Computed values

[HSE06 on r2SCAN geometries] amorphous InGaZnO4, O atom (bonded to 3 Ga; 2.86 Å from the defect) at interstitial H (charge -1; as H on metal; nearest metals Zn at 1.7 Å, Ga at 1.7 Å, Zn at 2.7 Å, Ga at 3.2 Å and Ga at 3.2 Å) (remark: such values missed their lab check; a learned potential made the glass; usually not the lowest form at this charge): NQCC C_Q for ¹⁷O = 3.51 MHz